Simulation summary

1. TiVInC (space group P6₃mc, #186), Va_In⁰, 32 atoms/cell: r²SCAN+D3(BJ)-ATM (remark: doubtful: the cells may be in different spin or electronic states, so their differences needn't come from the stated change) N(E) within ~0.4 eV of E_F 0.513 states/eV per atom, net spin magnetisation per cell 5.299 μ_B
2. TiCr2 (space group Fd-3m), Co substituting for Cr, 6.25% Co: hybrid DFT (HSE06) N(E) within ~0.4 eV of E_F 0.427 states/eV per atom
3. Y₂Ir₅P₂ (space group P4/mmm, #123), Vac_P⁰, 36 atoms/cell: DFT (LDA) N(E) within ~0.4 eV of E_F 0.516 states/eV per atom
4. ScHfIr₂ (space group P4/mmm, #123): r²SCAN+rVV10 (remark: doubtful) N(E) within ~0.4 eV of E_F 0.448 states/eV per atom
5. Ba₁₅LaBi₄Se₈ (space group Pm, #6): DFT-PBEsol N(E) within ~0.4 eV of E_F 0.711 states/eV per atom
6. MgTi₂Rh₃ (space group P4/mmm, #123), Ti_Rh⁰ (next to 4 Mg, 6 Rh and 4 Ti), 24 atoms/cell: HSE12s N(E) within ~0.4 eV of E_F 0.513 states/eV per atom
7. ZrTaW₄ (space group P6₃mc, #186): DFT (r2SCAN) N(E) within ~0.4 eV of E_F 0.551 states/eV per atom, modulus of rigidity (Hill average) 90.28 GPa, Hill Young's modulus E_H 241.1 GPa, mixing enthalpy with respect to P63/mmc TaW₂ and P63/mmc ZrW₂ -7.680 meV per atom, isotropic Poisson ratio (VRH) 0.335, longitudinal wave speed c_L in a polycrystal 4.840 km/s
8. WPt6Au (space group P4/mmm), neutral Pt vacancy (next to 4 Au and 8 Pt), 32-atom cell: DFT-PBEsol N(E) within ~0.4 eV of E_F 0.735 states/eV per atom